Compound & Symmetry & Functional & Density of states within about 0.2 eV of the Fermi energy [states/eV per atom] & Spin polarization near E$_{F}$ [%] & Maximum site-projected spin moment [μB] \\
\hline
Fe$_{3}$As & Pm$\bar{3}$m & DFT-HSE06 & 0.246 & -9.64 & 3.119 \\